Within N12-SX, Na3HF2 (Immm, no. 71) (-0.8% uniaxial strain along [001]) is found to have a calculated band gap of 6.1 eV. chalcopyrite ZnGeP2 (I-42d) was studied in DD-RSH-CAM, where its calculated band gap equals 1.9 eV. Experiment gives ZnGeP2 (I-42d) a band gap of 2.2 eV (chalcopyrite, 298 K).